Q: What does HSE06 give for Al replacing Zr in monoclinic O2Zr (P21/c) (charge 0, spin 1/2, about C1 symmetry, nucleus: Zr with 7 O at 2.03 to 2.34 Å, 2.34 Å from the atom with the most spin) (remark: a lower, rearranged state exists)?
A: The quadrupole interaction constant eQV_zz/h for zirconium-91 is -36.0 MHz, the η_EFG is 0.83, the site spin magnetisation (Voronoi-cell integration) is -0.010 electrons, the integrated s spin density inside the atomic PAW sphere is -0.002 electrons, the spin-up minus spin-down p occupation in the atom's PAW sphere is -0.001 electrons and the N_d↑ − N_d↓ in the atom's PAW sphere is -0.007 electrons.

Task: estimate the DD-PBE0 on HSE06 geometries result for a vacant O site in ordered Hf0.5Zr0.5O2 (Pc) (polar orthorhombic phase, Hf and Zr in alternate (001) planes, charge -1, spin 1/2, on the O site with 2 Hf and 2 Zr at a mean 2.19 Å, about C1 symmetry, nucleus: Zr with 6 O at 2.10 to 2.26 Å, 3.33 Å from the atom with the most spin) (remark: not checked against measurements).
Answer: quadrupole interaction constant eQV_zz/h for zirconium-91 -35.2 MHz